r2SCAN+SOC predicts that the (311) surface of Ag (Fm-3m) (12.2 Å film) has a work function Φ of 4.14 eV. In experiments on Ag (Fm-3m), the work function is 4.6 eV (electrode layer, UPS).

PBEsol gives the (110) surface plane of CaRu2Ga3 (Cmcm) (film thickness 6.0 Å) a work function Φ of 3.87 eV.

vdW-DF3-opt2 predicts that a (001) film of La5P4As (around 11 Å thick, {110} surface in the parent cubic setting) has a work function Φ of 3.56 eV.

PBEsol+D3 gives the (100) surface of AuGa (Pnma) (12.1 Å film) a work function Φ of 4.53 eV.

r2SCAN+D3(BJ) predicts that the (001) surface plane of Hf5Bi4 (I4/m) (film thickness 7.6 Å) has a work function Φ of 4.26 eV.

PBEsol gives the (10-10) surface plane of Mg3ZnAl3 (P63/m) (film thickness 13.7 Å) a work function Φ of 3.83 eV.

HSE06 predicts that the (101) surface plane of TiAu4 (I4/m) (film thickness 10.1 Å) has a work function Φ of 5.01 eV.

PBEsol gives the (11-20) surface plane of IrCo3 (P-6m2) (film thickness 6.4 Å) a work function Φ of 4.65 eV.

v2-sregTM predicts that the (101) surface plane of SrCa2Ga2 (P4/mbm) (film thickness 7.7 Å) has a work function Φ of 2.90 eV.

optB86b-vdW gives a (110) film of ThIrBi (~7 Å thick, outermost Th replaced by La) a work function Φ of 3.50 eV.

BEEF-vdW predicts that a (001) film of Au5Ag6Ga (~12 Å thick ({110} of the parent tetragonal lattice), outermost Ag replaced by Li) has a work function Φ of 4.06 eV.

vdW-DF2 gives aluminum at the platinum position (next to 6 S) in a sheet of Pt3SeS5 (1 of 9 replaced) (remark: doubtful) a work function Φ of 6.43 eV.

r2SCAN+D3(BJ)-ATM gives the (010) surface plane of Rb2TiF5 (Immm) (film thickness 9.5 Å) a work function Φ of 2.51 eV.

r2SCAN+SOC gives the (10-10) surface plane of Ca2Ag (P-62m) (film thickness 7.1 Å) a work function Φ of 2.74 eV.

HSE06 predicts that the (100) surface plane of CaPdNiAl5 (Imm2) (film thickness 9.8 Å) has a work function Φ of 4.06 eV.

PBEsol predicts that the (010) surface plane of Sr2Pd2Zn3 (C2/m) (film thickness 10.3 Å) has a work function Φ of 3.20 eV.

vdW-DF2 predicts that the (11-20) surface plane of CoAuAgSn2 (P3m1) (film thickness 8.7 Å) (remark: doubtful: the cells may differ in a second way, such as a distortion that only some of them made, so their differences needn't come from the stated change) has a work function Φ of 4.51 eV.

PBEsol predicts that the (100) surface plane of Au6AgIn2 (P42/mnm) (film thickness 8.9 Å) has a work function Φ of 4.53 eV.

r2SCAN+rVV10 predicts that the (101) surface of Nb2Co (I4/mcm) (9.6 Å film) has a work function Φ of 4.18 eV.

PBEsol predicts that the (100) surface of PdPtGe (I-4m2) (6.0 Å film) (remark: doubtful: the k-mesh, or the interpolation on it, may be too coarse) has a work function Φ of 4.76 eV.

r2SCAN+rVV10 gives the (10-11) surface plane of PtAg (R-3m) (film thickness 9.6 Å) a work function Φ of 4.79 eV.

r²SCAN predicts that the (001) surface plane of LaIrGe2 (Cmcm) (film thickness 6.6 Å) has a work function Φ of 3.95 eV.

PBEsol predicts that the (100) surface plane of Hf8C2N3 (C2/m) (film thickness 10.5 Å) has a work function Φ of 4.91 eV.

PBEsol predicts that the (001) surface plane of Ti2Rh (I4/mmm) (film thickness 14.5 Å) has a work function Φ of 4.15 eV.

HSE06 gives a (10-10) film of Mo2GaC (~8 Å thick, outermost Ga replaced by Sn) a work function Φ of 4.30 eV.

r²SCAN predicts that chlorine at the selenium position (site 1 of 8) in a sheet of Hf3Ti2Se8Te2 (1 of 16 replaced) has a work function Φ of 5.10 eV.

PBEsol predicts that the (100) surface of HfCu2Si2 (I4/mmm) (5.5 Å film) has a work function Φ of 4.66 eV.

LDA predicts that the (11-20) surface plane of potassium hexafluoroiridate(V) (R-3m) (film thickness 3.8 Å) has a work function Φ of 6.65 eV.

BLYP predicts that the (010) surface plane of Ti3C (Immm) (film thickness 12.5 Å) has a work function Φ of 2.73 eV.

PBEsol gives the (11-20) surface plane of Sc4Ir3Ag (R-3m) (film thickness 11.4 Å) a work function Φ of 3.95 eV.

TASK predicts that the (10-10) surface plane of Hf6VAs2 (P-62m) (film thickness 19.1 Å) has a work function Φ of 3.16 eV.

r2SCAN+SOC predicts that the (001) surface plane of SrMg6La5 (Immm) (film thickness 8.4 Å) has a work function Φ of 3.34 eV.